DFT results

Q: What does PBE+D3(BJ) give for AlB3N3As [Pmm2]?
A: The formation energy per atom is -0.3 eV/atom.

Task: estimate the PET-MAD-S 1.6 (machine-learned potential) result for HfNbSi2C4 [#156] (+1.5% [0001] uniaxial strain).
Answer: strain energy 1.847 meV per atom and uniaxial stress σ (positive in tension) 3.188 GPa

Q: What does GGA-PBEsol give for TiVO4 [Pc] (-1.5% biaxial strain in the (010) plane)?
A: The longest Ti bond length in the first coordination shell is 2.035 Å and the strain perpendicular to the (010) plane is 1.705 %.

Task: estimate the r²SCAN result for La2CH2 [I-4m2].
Answer: formation energy per atom -0.3 eV/atom

Q: What does GFN1-xTB (tight binding) give for BAl3P2As2 [#25] (remark: without LO-TO splitting)?
A: The top zone-centre optical mode is 564 cm^-1.

Task: estimate the GGA-PBEsol result for PtNi3Ti2Si2 [#6] (+1.2% [001] uniaxial strain).
Answer: electronic DOS in a window of about ±0.2 eV centered on the Fermi energy 0.454 states/eV per atom, strain energy 0.627 meV per atom and uniaxial stress σ (positive in tension) 1.329 GPa

As measured, GaP (F-43m) has a smallest direct gap of 2.8 eV.
Task: estimate the GW (G0W0@LDA) result for zinc-blende GaP.
Answer: calculated minimum direct band gap 2.312 eV

Task: estimate the GFN1-xTB (tight binding) result for hexagonal close-packed Rh (remark: without LO-TO splitting).
Answer: top zone-centre optical mode 180 cm^-1

Task: estimate the GGA-PBE result for Zr2GeO6 [P-3m1].
Answer: frequency of the lowest Γ-point optical mode (negative values denote imaginary frequencies) -50.10 cm^-1

Q: What does r²SCAN give for InAl5P2As4 [#25] (biaxially strained by -1.2% in the (010) plane)?
A: The directionally averaged hole effective mass (harmonic mean) is 0.296 m_0.

Task: estimate the DFT-LDA result for ordered NbW0.5Mo0.5 [#10].
Answer: bulk modulus B 252 GPa

Task: estimate the rev-vdW-DF2 result for NbSi5C3Ge3 [#156].
Answer: unit-cell parameter a 3.016 Å, c 22.52 Å, volumetric mass density 4.563 g cm⁻³ and average nearest-neighbor distance 2.166 Å

Q: What does LAK give for HfZr2N3 [P-3m1]?
A: The electronic DOS in a window of about ±0.2 eV centered on the Fermi energy is 0.295 states/eV per atom.

Task: estimate the PET-OMat-S (machine-learned potential) result for MnSn [#198].
Answer: formation energy per atom 0.1 eV/atom

Q: What does MACE-MPA-0 (machine-learned potential) give for Sc6GaAlN8 [#156] (remark: doubtful)?
A: The formation energy per atom is -1.6 eV/atom.

Q: What does GGA-PBEsol give for CrTeO6 [#99] (at a pressure of 10 GPa)?
A: The average volume per atom is 12 Å³/atom.

Q: What does GGA-PBEsol give for Cd3BiO8 [#166] (remark: doubtful)?
A: The electronic DOS in a window of about ±0.4 eV centered on the Fermi energy is 1.223 states/eV per atom.

Q: What does DFT-LDA give for Al4P2AsSb [Pmm2]?
A: The frequency of the lowest Γ-point optical mode (negative values denote imaginary frequencies) is 71.96 cm^-1.

Q: What does HSEsol give for MgCdSn2O6 [R3]?
A: The calculated bandgap is 3.0 eV.

Q: What does AM05 give for α-LiFeO2-type LiInO2 (biaxially strained by +1.2% in the (001) plane)?
A: The strain energy is 2.151 meV per atom and the ⟨σ∥⟩ (tension positive) is 2.479 GPa.

Q: What does GGA-PBEsol give for ordered Mg0.75Zn0.25S [#12] (biaxially strained by +1.2% in the (010) plane)?
A: The electron effective mass m* is 0.33 m_0.

Task: estimate the GGA-PBEsol result for ZrPtGe [#131].
Answer: volumetric mass density 10.04 g cm⁻³ and average nearest-neighbor distance 2.686 Å

Q: What does MEAM (force field) give for NiPt [#156] (biaxially strained by +0.8% in the (11-20) plane)?
A: The strain energy is 1.699 meV per atom and the ⟨σ∥⟩ (tension positive) is 2.562 GPa.

Task: estimate the PET-OMat-S (machine-learned potential) result for In4BrClI2 [#8] (at a pressure of 1.5 GPa).
Answer: average volume per atom 33 Å³/atom